First-principles data

| compound | theory | ΔH_f [eV per atom] | lab value |
|---|---|---|---|
| tetragonal spinel Mn₃O₄ | r²SCAN | -2.08 | formation enthalpy = -1387 kJ/mol (298 K) |